DFT results

Calculations on V_O–S complex near the a-Al2O3/a-InGaZn4O7 interface (0.1 Å into the amorphous Al2O3 from interface 1) with HISS (remark: one site in one model; not checked against measurements) yield a S binding energy at fixed charge state q = +1 (free-atom reference, positive = bound) of 3.45 eV. With HSE06 + Boltzmann transport with a constant mean free path, we obtain for Hf2Si (I4/mcm, No. 140) (r2SCAN structure) (remark: the same calculation in r2SCAN missed its lab check; a component's sign depends on the scattering that is assumed; so anisotropic that a polycrystal's value can lie far from the mean) an ordinary Hall coefficient R0 at 295 K in a weak field parallel to a (negative for electron-like carriers) of -2.22 ×10⁻¹⁰ m³/C, an ordinary weak-field Hall coefficient at 295 K with the field along the c axis (negative for electron-like carriers) of 18.9 ×10⁻¹⁰ m³/C and a low-field ordinary Hall constant at 295 K, averaged over field directions (positive if hole-like) of 4.81 ×10⁻¹⁰ m³/C. Calculations on CH3CH2OH adsorbed on a (0001) ruthenium surface already carrying 1.9 ethylcyclopentadienyl ligands per square nanometer (1.59 nm² cell) with rev-vdW-DF2 yield a total net Bader charge summed over the adsorbate atoms of -0.05 e, a work function shift upon adsorption of -0.25 eV and a highest harmonic vibrational frequency of the adsorbate of 3221 cm^-1. With r²SCAN on r²SCAN+rVV10 geometries, we obtain for an Al atom (in C2H6Al; bonded to 2 C, and to 4 W of the surface) of the adsorbed product of the step AlMe3 → AlMe2* + Me* on clean W(110) (coverage 0.88 per nm²) (remark: the product may have lower forms) a Bader atomic charge q(Al) in the electronic ground state of 1.82 e, a final-state Bader charge of Al, including the core-hole charge of 0.82 e and a change in adsorbate Bader electron population from the ground state to the core-hole state (overestimates electron transfer) of 1.75. Calculations on splitting of CH2NH2* into CH2* + NH2* on the mixed cobalt/silicon-terminated CoSi(100) surface with RPBE//rev-vdW-DF2 yield an activation energy from the adsorbed reactant of 1.02 eV. Calculations on ion-pair production in the gas phase (e + TaCl3 → TaCl2⁺ + Cl⁻ + e) with ωB97M-V//ωB97X-D3(BJ) (remark: not checked against measurements; a ground state's spin is unsure; spin-contaminated) yield a thermochemical threshold Eth(0 K) of 9.10 eV. With transition-state theory on rev-vdW-DF2//r²SCAN+rVV10, we obtain for the reaction [C4H9S]* + Ru(tmm)(CO)3 → [C4H9S]Ru(tmm)(CO)2* + CO (Ru(tmm)(CO)3 = tricarbonyl(trimethylenemethane)ruthenium) at a full inhibitor layer of butanethiol (bound by BuSH + OH* → C4H9S* + H2O; 5.6 per nm²) on Cu native-oxide surrogate, Cu2O(100) with 5.6 bridging OH per square nanometer (1.43 nm² cell, gas at 10 Pa) (remark: not checked against measurements; from a constrained structure, not a true saddle; the final products' energy is unknown; with estimated vibrations) a log10 of the site-normalized net reaction rate in s⁻¹ at 150 °C, with competing channels neglected of -75.0, a log10 of the site-normalized net reaction rate in s⁻¹ at 250 °C, with competing channels neglected of -60.8 and a log10 of the site-normalized net reaction rate in s⁻¹ at 350 °C, with competing channels neglected of -51.1. With r²SCAN+rVV10//rev-vdW-DF2, we obtain for the CHCN adsorbate on the N/Ti-terminated TiN(100) facet (remark: the same calculation in rev-vdW-DF2 missed its lab check) a reaction energy to form it from the gases CH4, NH3 and H2 of 3.75 eV. With r²SCAN molecular dynamics, we obtain for a recoiling O atom in Si2N2O (sinoite structure, axes c < b < a, bonded to 2 Si, 200-atom cell at 0 K, kicked along [0.31 -1 -0.4], 80° from pointing at a bonded neighbour, on a line that passes 0.8 Å from the N atom 4.1 Å ahead) (remark: this method missed its lab check in oxides; from the kinematics of one head-on collision with a free atom) a minimum hydrogen ion kinetic energy to reach the recoil threshold for any stable defect of 56.0 eV, a minimum helium ion kinetic energy to reach the recoil threshold for any stable defect of 19.5 eV, a minimum boron ion kinetic energy to reach the recoil threshold for any stable defect of 13.0 eV, a minimum fluorine ion kinetic energy to reach the recoil threshold for any stable defect of 12.6 eV, a minimum argon ion kinetic energy to reach the recoil threshold for any stable defect of 15.3 eV and a minimum arsenic ion kinetic energy to reach the recoil threshold for any stable defect of 21.6 eV. With r²SCAN with semicore states, we obtain for an O atom (bonded to 1 In, 1 Ga and 1 Zn at 1.85 to 2.12 Å) in non-crystalline In–Ga–Zn oxide with [In]:[Ga]:[Zn] = 2:1:3 (defect-free, quenched sample 1) (remark: such values missed their lab check; a learned potential made the glass) a ¹⁷O quadrupole coupling C_Q (eQV_zz/h) of 4.33 MHz. Calculations on the reaction MoBr* → Mo* + Br* on Si-terminated Mo3Si(110) with rev-vdW-DF2 (remark: this method puts whole depositions too far uphill) yield an energy of reaction with all species adsorbed separately of 0.85 eV. Calculations on erbium-doped wurtzite AlN (33.3% of cation sites) (stress-free, one quasi-random Al32Er16N48 cell) with r²SCAN (remark: the same calculation in r2SCAN+rVV10 missed its lab check) yield an ε∞,⊥ of 5.10 and an ε∞ parallel to c of 5.22. Calculations on Al(CH3CH(CH2)CH3)2 → Al(CH3CH(CH2)CH3) + CH3CH(CH2)CH3 (all species adsorbed, Al3Sc(111), Al/Sc termination) with RPBE//rev-vdW-DF2 yield an activation energy from the adsorbed reactant of 0.84 eV. With ωB97M-V//r²SCAN+rVV10, we obtain for the reaction Al(CO)* + CO(g) → Al(CO)2* at a top Al atom (originally bonded to 5 F) on five-coordinate site of α-AlF3(01-12) (1.92 nm² cell) (remark: not checked against measurements; a state may be metastable) an energy of reaction for ligand uptake of 1.88 eV. Calculations on the etch step (*O)2(*S)SiF + H2O(g) → (*O)(*S)SiF(OH) + *OH (H2O breaking the Si-O back bond; S in place of one of the site's O neighbours) on α-cristobalite SiO2(101) with 4.9 single silanols per nm² (1.63 nm² cell) with r²SCAN+rVV10 yield a Si-O distance of the newly formed bond in the product of 1.65 Å and an O-H distance of the newly formed bond in the product of 0.97 Å. With harmonic transition-state theory on r²SCAN+rVV10//rev-vdW-DF2, we obtain for the reaction Al(C2H5)3* → Al(C2H5)2* + C2H5* on Al-terminated RuAl(100) precovered with 4.7 C2H5 per nm² (1.07 nm² cell) (remark: the same calculation in rev-vdW-DF2 missed its lab check on clean surfaces' barriers; the barrier may be too high, as the path starts above the reactants' lowest state; the layer rearranges into a higher form than its reference, and a lower one may exist; may be too fast, as any rise to the separated fragments isn't counted) a log₁₀ of the forward rate constant kf (s⁻¹) at 200 °C of -7.7, a log₁₀ of the forward rate constant kf (s⁻¹) at 300 °C of -4.7, a log₁₀ of the forward rate constant kf (s⁻¹) at 400 °C of -2.6 and a log10(reaction probability per collision from the gas) at 300 °C, site blocking by the layer ignored of -16.6. Calculations on the reaction SiClCH3* → CH3* + SiCl* on Ni/Si-terminated NiSi(111) with RPBE//rev-vdW-DF2 (remark: not checked against measurements) yield an energy of reaction with all species adsorbed separately of -0.69 eV. With PW6B95-D3(BJ)//ωB97X-D3(BJ), we obtain for the gas-phase addition WOF4 + H2 → WH(OH)F4 (remark: not checked against measurements) an activation enthalpy at 298 K relative to the separated reactants on the singlet surface of 194.7 kJ mol⁻¹. Calculations on the F_N-V_Ga associate in wurtzite GaN (P63mc, No. 186) (charge 0, spin 1/2, about C1 symmetry, nucleus: Ga with 4 N at 1.93 to 1.95 Å, 1.93 Å from the atom with the most spin) with HSE (remark: the isotropic part lacks core polarization) yield a ⁶⁹Ga principal hyperfine coupling constant (smallest in magnitude) of -90.3 MHz, an intermediate-magnitude principal value of the ⁶⁹Ga hyperfine tensor of -99.7 MHz and a largest-magnitude principal value of the ⁶⁹Ga hyperfine tensor of -103 MHz. With PBEsol ΔSCF on r²SCAN+rVV10 geometries, we obtain for a Zr atom (bonded to 4 Cl, and to Ni of the surface) of intact adsorbed ZrCl4 on bare NiAl(110) (coverage 1.08 per nm²) (remark: its lab check passed, but had no case like this; its calibration, in a metal, may not carry over; less sure for a transition metal in a compound) a Zr 3d5/2 binding energy (referenced to the Fermi level, calibrated to one measured line) of 180.41 eV. With HSE, we obtain for the F_O-N_O associate in MgO (Fm-3m, No. 225) (in its lowest form at each charge) (remark: not checked against measurements) a relaxation volume in charge state +1 with the Fermi level at the valence band maximum of 5.1 Å3 and an Ω_rel for q = +1 with EF at the conduction-band minimum of 15.4 Å3. With HSE06 on r²SCAN geometries, we obtain for an O atom (bonded to 1 In, 1 Ga and 1 Zn; 2.55 Å from the defect) at an O vacancy (charge +2; the missing O was bonded to 2 Ga and 1 Zn; nearest metals Ga at 1.8 Å, Zn at 2.0 Å, Ga at 2.1 Å, Ga at 3.3 Å and Ga at 3.7 Å) in amorphous InGaZnO4 of low density (5.53 g/cm³) (remark: such values missed their lab check; a learned potential made the glass) a ¹⁷O quadrupole coupling C_Q (eQV_zz/h) of 4.97 MHz. With optB88-vdW//r²SCAN+rVV10, we obtain for the reaction [C6H6N]* + HfCp2Cl2 → Cl* + [C6H6N]Hf(C5H5)2Cl (HfCp2Cl2 = dichlorobis(cyclopentadienyl)hafnium) at a full inhibitor layer of aniline (bound by aniline + OH* → C6H6N* + H2O; 4.2 per nm²) on amorphous HfO2 with 6.7 OH/nm² (1.19 nm² cell) (remark: not checked against measurements; one patch of a glass that a learned potential made) a transition-state energy relative to the separated reactants of 1.25 eV, a surface reaction barrier starting from the adsorbed state of 2.15 eV, a reaction energy before product desorption, relative to the separated reactants of -0.62 eV and a reaction energy between isolated reactants and isolated products of 0.74 eV. Calculations on an O vacancy (charge +1; the missing O was bonded to 2 In and 1 Zn; nearest metals In at 2.0 Å, In at 2.1 Å, Zn at 2.3 Å, Zn at 2.9 Å and Ga at 3.6 Å) in non-crystalline In–Ga–Zn oxide with [In]:[Ga]:[Zn] = 2:1:2 with LAK on r²SCAN geometries (remark: not checked against measurements; a learned potential made the glass; it may ionize in a larger cell; this form is never the stable one in HSE06) yield an overall ESR hyperfine broadening from In, Ga and H nuclei (standard deviation σ) of 192.1 mT, a second-moment width √M2 of the full In, Ga and H ESR hyperfine envelope omitting the nucleus with the largest share of M2 of 68.4 mT and a spin delocalization (participation ratio, fraction of the ~160-atom cell) of 0.091. Calculations on a Hf atom (in C7H13HfN2; bonded to 2 N and 5 C, and to N of the surface) of the adsorbed product of the step N-Hf(C5H5)(NMe2)2* + NH3 → N-Hf(C5H5)(NH2)(NMe2)* + HNMe2 (earlier: HfCp(NMe2)3 binds at N-H and loses NMe2 as HNMe2) on (0001) surface of β-Si3N4 with NH2 and NH coverages of 6.0 and 6.0 nm⁻² (coverage 0.67 per nm²) with HSE06 ΔSCF on r²SCAN+rVV10 geometries (remark: its lab check passed, but had no case like this; its calibration, in a metal, may not carry over; the product may have lower forms; less sure for a transition metal in a compound) yield a binding energy Eb of the hafnium 4f7/2 level with respect to the vacuum level of the surface without adsorbates (calibrated to one measured line) of 19.47 eV. Calculations on the initial uptake of bis(ethylcyclopentadienyl)ruthenium after the inhibitor bis(dimethylamino)dimethylsilane (100 Pa; a full layer wherever it stays) on clean Ru(0001) vs. β-Si3N4(0001) (6.0 OH/nm², 6.0 NH/nm²) (precursor at 10 Pa) with transition-state theory on rev-vdW-DF2//r²SCAN+rVV10 (no better than guessing on published processes) (remark: this method missed its lab check on sticking probabilities; first steps on ideal surfaces, not a film's selectivity; the slab has a lower form; this approach missed its lab check on selectivity; uptake on Ru(0001) is rough; uptake on hydroxylated Si3N4 may be too low) yield a log10(rate on Ru(0001) / rate on hydroxylated Si3N4) at 150 °C of 15.3, a log10(rate on Ru(0001) / rate on hydroxylated Si3N4) at 250 °C of 11.1 and a log10(rate on Ru(0001) / rate on hydroxylated Si3N4) at 350 °C of 8.3. Calculations on a free-standing Hf0.5Zr0.5O2 slab (parent phase: tetragonal P42/nmc, orientation: (001), cation layers: 6) (indexed on a 3.6 × 3.6 × 5.2 Å cell, Hf and Zr in alternate planes, with 2 H2O taken up on each face per 26 Å² cell) with r²SCAN+rVV10 (remark: not checked against measurements; it may have no barrier to the lower form; sensitive to the arrangement of H; only metastable; the k-mesh can miss a band edge) yield a mean electron affinity χ of the two faces, referenced to the bulk conduction band minimum of 1.79 eV. Calculations on an N atom (bonded to H and 2 C, and to Si of the surface) of intact adsorbed HNMe2 on Si-terminated bare CoSi2(111) surface (outermost trilayer Si-Co-Si) (coverage 0.91 per nm²) with RPBE ΔSCF on r²SCAN+rVV10 geometries (remark: its lab check passed, but had no case like this) yield a N 1s binding energy (referenced to the Fermi level, calibrated to one measured line) of 400.77 eV. With ωB97M-V//ωB97X-D3(BJ), we obtain for the gas-phase dissociative electron attachment e⁻ + AlCpH → AlH + Cp⁻ (remark: not checked against measurements) a thermochemical threshold Eth(0 K) of 0.24 eV. With rev-vdW-DF2, we obtain for CH3N(CH3)CH2CHN(CH3)CH3 on δ-Ni2Si(100), Ni-terminated, in the b < a < c axis setting (remark: this method missed its lab check) a reaction energy to form it from the gases CH4, NH3 and H2 of 3.93 eV. Calculations on zinc blende AlN with B on 16.7% of the cation sites (stress-free, one quasi-random Al40B8N48 cell) with r²SCAN (remark: not checked against measurements) yield an a lattice parameter of 4.251 Å. Calculations on the initial uptake of MoCl5 after the inhibitor butylphosphonic acid (100 Pa; a full layer wherever it stays) on native tungsten oxide, modeled as amorphous WO3 with 4.1 OH groups per nm², relative to amorphous SiO2 with 4.1 OH groups per nm² (precursor at 10 Pa) with transition-state theory on optB88-vdW//r²SCAN+rVV10 (no better than guessing on published processes) (remark: r2SCAN+rVV10 missed its lab check on sticking probabilities; first steps on ideal surfaces, not a film's selectivity; one patch of a glass that a learned potential made; the limits are for a further step that takes 1 s or no time; the slab has a lower form; this approach missed its lab check on selectivity; uptake on SiO2 is rough; uptake on oxidised W is rough) yield a lower bound of log10 of the oxidized-W-to-SiO2 uptake-rate ratio at 250 °C of -1.9, a lower bound of log10 of the oxidized-W-to-SiO2 uptake-rate ratio at 400 °C of -0.8, a lower bound of log10 of the oxidized-W-to-SiO2 uptake-rate ratio at 550 °C of -0.2, an upper limit of the base-10 logarithm of the uptake rate on oxidised tungsten relative to SiO2 at 250 °C of 2.3, an upper limit of the base-10 logarithm of the uptake rate on oxidised tungsten relative to SiO2 at 400 °C of 2.4 and an upper limit of the base-10 logarithm of the uptake rate on oxidised tungsten relative to SiO2 at 550 °C of 2.1.